| Compound | Space group | System | Functional | Remark | Result |
|---|---|---|---|---|---|
| monoclinic MgCd$_{2}$ZnTe$_{4}$ | #8 | uniaxial [001] strain of +0.5% | DFT-PBE | - | longest Zn bond length in the first coordination shell 2.735 Å; strain averaged over the two transverse directions -0.157 % |
| tetragonal Ta$_{2}$WMo$_{2}$ | #107 | biaxial ε$_{∥}$ = +0.75%, (001) plane | EAM (force field) | - | volume 16.7 Å^3/atom |
| monoclinic MgZn$_{2}$S$_{3}$ | #8 | ordered, space group Imm2 | DFT (r2SCAN) | - | a-axis length 6.711 Å; lattice parameter b 11.62 Å; lattice parameter c 3.866 Å; ρ$_{calc}$ 3.388 g cm⁻³; mean distance to the closest neighbouring atom 2.350 Å |
| trigonal Ga$_{8}$Te$_{3}$Se$_{3}$S$_{2}$ | #156 | - | PBE+D3(BJ) | doubtful: the gap is so narrow that the bands may be crossed or inverted | theoretical direct gap E$_{g}$,dir 0.130 eV |